Mn2Fe4Al3In3 [I4/mmm] / HSE06 (remark: doubtful: it relaxed to a cell whose proportions differ from the given one's by over 8%) / volume 16 Å^3/atom